SrCsH₃ [Pm-3m] | r2SCAN | ε_∞ (r2SCAN): 3.03
NiAg₂Cl₄ [Cmmm] | r2SCAN+U | current spin polarization along the optimal direction: 0.0 % | maximum altermagnetic spin splitting: 0.00 eV | average altermagnetic (AM) splitting of opposite-spin bands: 0.000 eV
LiF [Fm-3m] | G0W0@r2SCAN, before the exciton | calculated G0W0 band gap without excitonic effects: 14.83 eV
Pd₂P₂O₇ [C2/m] | r2SCAN | signed distance to the hull of all other phases (positive above): 26 meV atom⁻¹